We ran r2SCAN on Ge2Sc2Te5 in Cm (remark: doubtful) and found that its mean electron effective mass is 0.83 m_e.
We ran PBEsol on Sc2AlN3 in Immm (remark: doubtful) and found that its mean electron effective mass is 0.30 m_e.